Calculated properties

| compound | space group | system | functional | result |
|---|---|---|---|---|
| CaCr2O6 | No. 12 | - | GGA-PBEsol | calculated largest E_g near the Fermi energy 1.435 eV; calculated HOMO-LUMO energy gap ΔE_HL 0.096 eV |
| Ti4MoAl3 | Cm | Si substituting for Al (next to 4 Al, 2 Mo and 6 Ti), 1 in 15 | HSE | density of electronic states g(E) within roughly 0.4 eV on either side of the Fermi level 0.546 states/eV per atom |